Within r2SCAN, a (010)-oriented ZnCd4Se2Te3 surface (No. 44) (film thickness 4.4 Å) is found to have a surface energy per unit area of 0.26 J/m^2.